Calculated properties

Task: estimate the HSE06 + spin-orbit coupling result for holes in Na3Ca2TaO6 [Fddd].
Answer: maximum PF/τ at 900 K 19 ×10¹⁰ W/(m K² s)

Q: What does r²SCAN+rVV10 and r²SCAN give for tetragonal MgTe2Zn [P-4m2]?
A: The polaron mass for holes is 0.79 mₑ.

Task: estimate the r²SCAN+rVV10 result for SiO2 (001) [P4_32_12]/Ag2O3 (010).
Answer: W_sep 1.89 J m-2 and potential step due to the interface dipole 1.11 eV

Q: What does r2SCAN give for hexagonal Ga3IrMg3Pd2 [P-62m]?
A: The magnitude of e²qQ/h at the Ir site is 339 MHz and the position of the highest-frequency peak in the iridium NQR spectrum is 169 MHz.

Task: estimate the r2SCAN result for pyrochlore KO6Os2.
Answer: Os-site Vzz -7.34 ×10²¹ V/m² and ηQ(Os) 0.28

Task: estimate the r²SCAN+rVV10 result for a-Sb29Se71 (at.%).
Answer: electronic dielectric constant 9.55 and εs 24.3

Q: What does r²SCAN + spin-orbit coupling give for WMnNi14 [P4/mmm]?
A: The magnetocrystalline anisotropy K is -0.19 MJ/m³ and the magnetocrystalline anisotropy energy is -0.016 meV per magnetic atom.

Q: What does HSE06 give for an arsenic-site vacancy in tetragonal As2CuGa3Se2 [P-4m2] (remark: further charges may be stable)?
A: The (-1/+1) charge transition level above the VBM is 0.45 eV and the (-1/+1) charge transition level below the CBM is 0.52 eV.

Task: estimate the r²SCAN+rVV10 result for orthorhombic Au2BaSbSe4 [I222].
Answer: magnitude of e²qQ/h at the Au site 518 MHz and position of the highest-frequency peak in the gold NQR spectrum 260 MHz

Q: What does r²SCAN+rVV10 give for orthorhombic Ba4CuPtZn2 [Amm2]?
A: The shortest Cu–Zn bond length is 2.58 Å, the shortest Pt–Zn bond length is 2.59 Å, the shortest Ba–Pt bond length is 3.30 Å and the shortest Ba–Cu bond length is 3.35 Å.

Q: What does r²SCAN+rVV10 give for the Pt (110)/1L GeSe junction (remark: the sheet didn't stay whole)?
A: The vertical separation dz at the interface is 1.655 Å.

Q: What does r²SCAN + spin-orbit coupling give for rhombohedral Ge2Rh4V [R-3m]?
A: The magnetocrystalline anisotropy K is 0.052 MJ/m³ and the magnetocrystalline anisotropy energy is 0.033 meV per magnetic atom.

Task: estimate the r²SCAN + spin-orbit coupling result for orthorhombic MnNi2Y2 [Immm].
Answer: orbital magnetic moment of yttrium with spins along [0 −0.15 1] -0.005 Bohr magnetons, orbital magnetic moment of manganese with spins along [0 −0.15 1] 0.013 Bohr magnetons, orbital magnetic moment of nickel with spins along [0 −0.15 1] 0.026 Bohr magnetons, orbital magnetic moment of yttrium with spins along [0 1 0.07] -0.001 Bohr magnetons, orbital magnetic moment of manganese with spins along [0 1 0.07] 0.011 Bohr magnetons and orbital magnetic moment of nickel with spins along [0 1 0.07] 0.023 Bohr magnetons

Task: estimate the r2SCAN result for a-Sb56Se44 (at.%) (remark: a learned potential made the glass).
Answer: low-frequency dielectric constant 31.048

Q: What does r2SCAN give for monoclinic La4N4Y [C2/m]?
A: The ΔE_hull is 39 meV per atom, the cohesive energy of the solid is 5.77 eV atom⁻¹, the D(EF) is 0.36 per eV per atom and the unrenormalised electronic heat capacity coefficient is 7.74 mJ/(mol K²).

Task: estimate the r²SCAN with dielectric-dependent hybrid r²SCAN band edges result for amorphous SiO2 on Si0.5Ge0.5(001) (remark: the glass was annealed by switching bonds; this method missed its lab check).
Answer: VBO (barrier for holes from Si0.5Ge0.5 into SiO2) 6.07 eV and Ec(SiO2) − Ev(Si0.5Ge0.5) 4.17 eV

Q: What does HSE06 + spin-orbit coupling give for valence-band holes in tetragonal GeHfTe [P4/nmm]?
A: The Seebeck coefficient at 600 K and a carrier concentration of 1e+18 cm⁻³ is -4 μV/K, the Seebeck coefficient at 600 K and a carrier concentration of 1e+19 cm⁻³ is -4 μV/K and the Seebeck coefficient at 600 K and a carrier concentration of 1e+20 cm⁻³ is -4 μV/K.

Task: estimate the r²SCAN + spin-orbit coupling result for VPd2Au [Pmmm].
Answer: V orbital magnetic moment (spin quantization axis along b) -0.015 Bohr magnetons, Au orbital magnetic moment (spin quantization axis along b) 0.017 Bohr magnetons and m_orb(V) for M ∥ c 0.010 Bohr magnetons

Task: estimate the HSE06 result for rhombohedral Ba2O6TaYb [R-3].
Answer: computed energy band gap 4.92 eV

Task: estimate the r²SCAN + spin-orbit coupling result for Mn2Ni9Ge [P4/mmm].
Answer: m_orb(Mn) for M ∥ c 0.013 Bohr magnetons and m_orb(Mn) for M ∥ a 0.013 Bohr magnetons

Q: What does r²SCAN + spin-orbit coupling give for NbNiB2 [Pnma] (remark: The undoped crystal's own electrons and holes change the coefficient by 10 μV/K or more up to 10²¹ per cm³ at 300 K, up to 10²¹ at 600 K and up to 10²¹ at 900 K, and the second set's often at heavier doping and lower temperature too. Those values, of which some even have their sign reversed, hang on the overlap, and on giving electrons and holes the same relaxation time. r2SCAN can close a real gap)?
A: The intrinsic Seebeck coefficient along the a axis at 300 K is -2 μV/K, the intrinsic Seebeck coefficient along the a axis at 600 K is -8 μV/K, the thermopower S (undoped, b direction, 600 K) is 1 μV/K and the thermopower S (undoped, b direction, 900 K) is 2 μV/K.

Task: estimate the r2SCAN result for tetragonal Au2InLa2 [P4/mbm].
Answer: magnitude of e²qQ/h at the Au site 352 MHz and position of the highest-frequency peak in the gold NQR spectrum 176 MHz

Task: estimate the r2SCAN result for ScHf2Ir9 [P4/mmm].
Answer: magnitude of e²qQ/h at the Hf site 49.2 MHz and position of the highest-frequency peak in the hafnium NQR spectrum 10.5 MHz

Task: estimate the HSE06 + spin-orbit coupling result for holes in Ge2Sb2Se5 [P-3m1].
Answer: maximum PF/τ at 300 K 20 ×10¹⁰ W/(m K² s), maximum PF/τ at 600 K 56 ×10¹⁰ W/(m K² s) and maximum PF/τ at 900 K 83 ×10¹⁰ W/(m K² s)